Calculated properties

- hydrogenated amorphous silicon carbonitride (SiCN:H) with 39% H (modelled as Si36N22C28H54), reaction Si-N + HBr → Si-Br + H-N of one molecule with one Si-N bond, at one 1.77 Å bond picked as typical, with the attacked Si bonded to 3 N and 1 C, and the leaving N to 3 Si at angles of 118° and 122° to the bond: PBE0-D3(BJ) on r2SCAN+rVV10 geometries (remark: the same calculation in r2SCAN+rVV10 missed its lab check on reaction energies; the glass is a bond-switching model) overall reaction energy from the free gas molecule and guest-free glass to the product (negative if downhill) -0.84 eV